DFT results

- BaMg2Pt [R3m]: MACE-MPA-0 (machine-learned potential) elastic constant C44 15.81 GPa, Poisson's ratio (Hill average) 0.308, longitudinal speed of sound in a polycrystal 3.270 km/s, transverse speed of sound in a polycrystal 1.722 km/s, elastic Debye temperature 187.2 K
- Au2MoZr3 [#123]: PET-OMat-S (machine-learned potential) elastic constant C44 36.05 GPa, Poisson's ratio (Hill average) 0.375, longitudinal speed of sound in a polycrystal 4.084 km/s, transverse speed of sound in a polycrystal 1.824 km/s, elastic Debye temperature 227.0 K
- C2HfNb [#187]: MACE-MPA-0 (machine-learned potential) elastic constant C44 110.4 GPa, Poisson's ratio (Hill average) 0.354, longitudinal speed of sound in a polycrystal 6.258 km/s, transverse speed of sound in a polycrystal 2.976 km/s, elastic Debye temperature 417.1 K
- HfTa2Zr3N6 [P-6m2]: PET-OMat-S (machine-learned potential) elastic constant C44 120.4 GPa, Poisson's ratio (Hill average) 0.267, longitudinal speed of sound in a polycrystal 6.622 km/s, transverse speed of sound in a polycrystal 3.732 km/s, elastic Debye temperature 547.5 K
- CuPd2Pt [#123]: PET-MAD-S 1.6 (machine-learned potential) elastic constant C44 86.60 GPa, Poisson's ratio (Hill average) 0.353, longitudinal speed of sound in a polycrystal 4.437 km/s, transverse speed of sound in a polycrystal 2.115 km/s, elastic Debye temperature 292.4 K
- CoTa2W2 [#139]: EAM (force field) (remark: not the ground state) elastic constant C44 105.4 GPa, Poisson's ratio (Hill average) 0.312, longitudinal speed of sound in a polycrystal 4.362 km/s, transverse speed of sound in a polycrystal 2.280 km/s, elastic Debye temperature 303.5 K
- Sr2ScTaO6 [P4/mmm]: SevenNet-0 (machine-learned potential) elastic constant C44 78.81 GPa, Poisson's ratio (Hill average) 0.257, longitudinal speed of sound in a polycrystal 6.624 km/s, transverse speed of sound in a polycrystal 3.790 km/s, elastic Debye temperature 524.6 K
- Zr5MoN6 [P-6m2]: SevenNet-l3i5 (machine-learned potential) elastic constant C44 111.9 GPa, Poisson's ratio (Hill average) 0.315, longitudinal speed of sound in a polycrystal 7.582 km/s, transverse speed of sound in a polycrystal 3.940 km/s, elastic Debye temperature 574.9 K